Simulation summary

Task: estimate the DFT (PBE) result for a slab cut parallel to the (111) plane of Cl6Cs2Ge (about 11 Å thick, with Cu for the outermost Cs).
Answer: calculated energy gap 0.16 eV

Task: estimate the vdW-DF-cx result for the (010) face of Na2O4Se in #70 (7.8 Å film).
Answer: CBM depth below vacuum 3.33 eV

Q: What does DFT (PBEsol) give for a Sn dopant on an In site (Sn_In) in GaInO3 in #155 (1 in 8)?
A: The calculated largest spacing between adjacent energy levels near the Fermi level is 1.052 eV and the calculated ε(lowest unoccupied) − ε(highest occupied) is 0.000 eV.
In the lab, undoped GaInO3 (β-Ga2O3 type, C2/m) shows a band gap of 3.3 eV (approximate).

Task: estimate the MACE-MPA-0 (machine-learned potential) result for NiCu3 in R-3m.
Answer: cell volume per atom 11.7 Å^3/atom

Q: What does DFT (PBE) give for Si4TaTi in #38?
A: The electronic density of states near the Fermi level (within about 0.4 eV) is 0.406 states/eV per atom.

Task: estimate the LDA (VWN) result for an atomically thin sheet of 3R-MoS2 (1 layer).
Answer: hole effective mass m_h* harmonically averaged over directions 0.575 m0

Task: estimate the DFT (PBEsol) result for zinc-blende AlP in F-43m.
Answer: cell volume per atom 20.4 Å^3/atom

Task: estimate the DFT (r2SCAN) result for an atomically thin sheet of AsIRh in #156 (2 layers).
Answer: electronic density of states near the Fermi level (within about 0.2 eV) 0.554 states/eV per atom

Task: estimate the rev-vdW-DF2 result for MoSe2Te2W in #8.
Answer: hole effective mass m_h* harmonically averaged over directions 1.492 m0

Task: estimate the DFT (LDA) result for the (11-20) face of CGe2Si in #160 (3.5 Å film).
Answer: surface energy σ 0.87 J/m²

Q: What does DFT (PBE) give for the (110) face of η-AuSn4 in #68 (8.7 Å film)?
A: The mean distance to the closest neighbouring atom is 2.846 Å, the film thickness (nucleus to nucleus) is 7.550 Å and the shortest interatomic distance is 2.802 Å.

Q: What does rigid-ion Morse (force field) give for SnGeO4 in P-421m?
A: The cell volume per atom is 10.6 Å^3/atom.